Calculated properties

In3Al5P8 in R3m, Si substituting for P (site 1 of 8), 1 in 24; PET-MAD-S 1.6 (machine-learned potential); substitutional energy 2.10 eV
Al3Co3Si in R-3m, substitutional gallium on the silicon site (Ga(Si)), substitution level 1/4; DFT (LDA) (remark: doubtful: it includes the strain energy of another functional's geometry); substitutional energy 0.38 eV
Nb2PdTe6, substitutional iridium on the niobium site (Ir(Nb)) in a sheet, substitution level 1/6; PET-OMAD-S (machine-learned potential); substitutional energy 1.55 eV
Ga3PtY3 in P-1, substitutional germanium on the gallium site (Ge(Ga)) (next to 1 Ga and 3 Pt), substitution level 1/12; DFT (r2SCAN); substitutional energy -0.22 eV